r2SCAN gives tetragonal Zr2AgCu [P4mm] a density of electronic states g(E) within roughly 0.4 eV on either side of the Fermi level of 0.532 states/eV per atom and a highest zone-center phonon frequency of the computed cell of 219.0 cm^-1.